Q: What does PBEsol ΔSCF on r²SCAN+rVV10 geometries give for an N atom (bonded to 2 C and Zr; one of 2 alike) of intact adsorbed ZrCp(NMe2)3 on amorphous HfO$_2$ with 6.7 OH groups/nm² (coverage 0.84 per nm²) (remark: not checked against measurements; one small patch, and a learned potential made the glass; a bond of the surface opens)?
A: The N 1s core-level shift (CLS) vs. gas-phase CpZr(NMe2)3 N bonded to 2 C and Zr, mean of 3 alike atoms is -0.84 eV.